Computed values

crystal, symmetry, method, remark, excess enthalpy over a mechanical mixture of R-3m NaBe4P3 and R-3m NaZn4P3 [meV/atom]
NaBe2Zn2P3, C2/m, r²SCAN, doubtful: it includes the strain energy of another functional's geometry, 72.09